| Crystal | Case | Theory | Remark | Product-state length of the newly formed H–C bond [Å] | Product-state length of the newly formed Ru–Si bond [Å] |
|---|---|---|---|---|---|
| H-terminated Si0.5Ge0.5(100)-(2×1) (one H per dimer atom) | reaction Si-H* + Ru(dmbd)(CO)3 → Si-Ru(CO)3(dmbd·H)* (Ru(dmbd)(CO)3 = tricarbonyl(2,3-dimethylbutadiene)ruthenium), 1.22 nm² supercell | r2SCAN+rVV10 | one random arrangement of the alloy | 1.13 | 2.52 |